Calculated properties

## luzonite Cu$_3$AsS$_4$, substitutional Zn impurity at the As site (Zn$_{As}$), 1-in-5 replacement
DFT (PBEsol) results
N(E) within ~0.4 eV of E$_F$: 0.396 states/eV per atom

## SrCo$_2$Sb$_2$ (space group I4/mmm, #139), (101) face, d$_{slab}$ = 12.0 Å
PBEsol+DMFT results
largest lasting magnetic moment of any d shell in the paramagnetic regime: 1.166 Bohr magnetons
largest equal-time local magnetic moment of any d shell: 1.627 Bohr magnetons
mass enhancement m*/m: 2.854

## ZrTi3Pt4Pd8 (space group I4/mmm)
r2SCAN meta-GGA results
remark: doubtful: the average over energy may be far from the value at the Fermi level itself, and can even change the other way
N(E) within ~0.4 eV of E$_F$: 0.568 states/eV per atom

## Au$_2$Ni$_3$Sn$_2$ (space group R$\bar{3}$m, #166), (0001) face, d$_{slab}$ = 13.5 Å
r2SCAN meta-GGA results
N(E) within ~0.2 eV of E$_F$: 0.444 states/eV per atom

## MgCd$_5$Te$_6$ (space group P2, #3), neutral Mg interstitial (Mg$_{i}$), 24-atom supercell
MS-PBEl results
theoretical max. energy gap near E$_F$: 1.002 eV
theoretical energy gap between occupied and unoccupied states: 0.000 eV

## Rb$_4$SSe (space group R$\bar{3}$m, #166)
HSE06 hybrid DFT results
theoretical max. energy gap near E$_F$: 2.735 eV
theoretical energy gap between occupied and unoccupied states: 2.735 eV

## CsAuH$_3$ (space group I4/mmm, #139)
HSE06 hybrid DFT results
mean atomic volume: 19.5 Å3/atom

## Y$_2$Zn$_2$In (space group P4/mbm, #127), neutral antisite In on the Y sublattice (In$_{Y}$), 30-atom supercell
r2SCAN meta-GGA results
N(E) within ~0.4 eV of E$_F$: 0.619 states/eV per atom